| Compound | Space group | Method | Lowest optical phonon at the zone centre (negative if imaginary) [cm⁻¹] |
|---|---|---|---|
| InSbSe2Te | P3m1 | rev-vdW-DF2 | 38.43 |
| ZnNa₂SiSe₄ | I4̄ | GGA-PBEsol | 46.56 |
| NiRuSi | P4/nmm | PET-OMat-S (machine-learned potential) | 135.6 |
| SnAs₂Se₂Te₂ | I4̄m2 | PET-OMat-S (machine-learned potential) | -167.8 |
| Nb₂Ti₂CN | P3m1 | PET-OMAD-S (machine-learned potential) | 45.83 |
| In₃LiRh₂Y₃ | P6̄2m | PET-OMAD-S (machine-learned potential) | 80.03 |
| BaPt3B | P4mm | GGA-PBEsol | 86.28 |
| FeMn₅Co₆ | C2/m | MEAM (force field) | 99.22 |
| Cd3Zn3Se5Te | P3m1 | PET-MAD-S 1.6 (machine-learned potential) | 23.72 |
| ordered AlAs₀.₈P₀.₂ | I4̄ | GGA-PBEsol | 110.6 |
| GePb₅C₅Sn | Pmm2 | SevenNet-l3i5 (machine-learned potential) | 22.97 |
| Ga₂In₄Sb₃As₃ | P4̄m2 | GGA-PBEsol | 29.05 |